1. Cr₂Cs₂Se₃ (#11): GGA-PBE computed minimum vertical gap between the valence and conduction bands 1.09 eV